Q: What does r²SCAN+rVV10 give for tricarbonyl(trimethylenemethane)ruthenium adsorbed on a full inhibitor layer of phenylphosphonic acid (bound by PhPO3H2 + OH* → PC6H6O3* + H2O; 3.4 per nm²), less one molecule per cell, on a-SiO2 slab with 4.1 surface OH per nm² (simulation cell cross-section 1.45 nm²) (remark: one patch of a glass that a learned potential made; the slab has a lower form)?
A: The closest H···O contact, H of the molecule to O of an inhibitor is 2.25 Å, the h(Ru) of the precursor above the uppermost heavy atom of the unperturbed layer is -0.2 Å and the Bader net charge of the adsorbate is 0.00 e.